- HfTi3Mn2 (P4/mmm): DFT-r2SCAN atomic volume 15.3 A^3/atom
- UNi4In (F-43m): DFT-HSE06 density of states N(E) averaged over approximately EF ± 0.4 eV 0.565 states/eV per atom
- ZrNi2Sn (P63/mmc), (10-10) surface, 7.3 Å film: r²SCAN+rVV10 (remark: doubtful: it includes the strain energy of another functional's geometry) surface energy 2.45 J/m²
- CeRu2P2 (I4/mmm): rev-vdW-DF2 density of states N(E) averaged over approximately EF ± 0.2 eV 1.159 states/eV per atom